Calculated properties

PET-MAD-S 1.6+D3(BJ) (machine-learned potential) gives HfSn2O6 (space group P-31m, No. 162) (under uniaxial strain of +2.4% in the [0001] direction) (remark: without LO-TO splitting) a highest zone-center phonon of 730 cm⁻¹.
LDA gives chalcopyrite ZnGeSb2 (space group I-42d, No. 122) (biaxial ε∥ = -3%, (001) plane) (remark: without LO-TO splitting) a highest zone-center phonon of 236 cm⁻¹.
r²SCAN predicts that AgAlGeO4 (space group I-4) (remark: without LO-TO splitting) has a highest zone-center phonon of 885 cm⁻¹.
r²SCAN gives Zn5STe4 (space group R3m, No. 160) (+3.38% shear deformation between [11-20] and [0001]) (remark: without LO-TO splitting) a highest zone-center phonon of 306 cm⁻¹.
HSE06 predicts that Al4SiC4 (space group P63mc, No. 186) (biaxial ε∥ = +1.5%, (0001) plane) (remark: without LO-TO splitting) has a highest zone-center phonon of 933 cm⁻¹.
PBEsol predicts that Ir4In4AlB (space group C2/m) (remark: without LO-TO splitting) has a highest zone-center phonon of 670 cm⁻¹.
PBEsol predicts that LuRhH6 (space group R-3m, No. 166) (remark: without LO-TO splitting) has a highest zone-center phonon of 2018 cm⁻¹.
PBEsol predicts that CdInSbSe (space group R3m) (remark: without LO-TO splitting) has a highest zone-center phonon of 185 cm⁻¹.